DFT results

LaZnSi (space group P63/mmc), (11-20) facet, 6.3-Å-thick slab / DFT (PBEsol) / surface energy γ 1.41 J/m²
K2AuBr4 (space group P4/mmm) / r2SCAN meta-GGA / unit cell dimension a 7.487 Å / lattice parameter c 4.273 Å / D_calc 4.123 g/cm^3 / nearest-neighbor distance averaged over all atoms 2.813 Å / mean interatomic distance between potassium and its 8 nearest neighbouring atoms 3.403 Å
SrRh6GeAs3 (space group P-6m2), neutral As_Rh (12-fold site), 33-site supercell / r2SCAN meta-GGA / avg. 1NN radial relaxation around the defect (+ outward, − inward) 0.044 Å / maximum displacement of a host atom from its unrelaxed position 0.205 Å
Pd3Te4 (space group I41/amd), Cu substituting for Pd (4-fold site), 1 in 12 / r2SCAN meta-GGA / substitution energy E_sub 0.57 eV
Zr6SnBi2 (space group P31m) / DFT-LDA / near-Fermi-level density of states (DOS, window half-width ≈ 0.4 eV) 0.703 states/eV per atom
CaGe2P2 (space group R-3m), neutral Ar_i, 35-site supercell / rVV10 / near-Fermi-level density of states (DOS, window half-width ≈ 0.4 eV) 0.117 states/eV per atom
uranium(V,VI) oxide (U3O8) (space group Cmcm) / HSE06 hybrid DFT / calculated energy gap between occupied and unoccupied states 2.224 eV / largest single-site spin moment (m_max) 0.868 Bohr magnetons
Zr2CoNi2PdGe3 (space group Amm2) / PET-OMat-S (machine-learned potential) / B0 152 GPa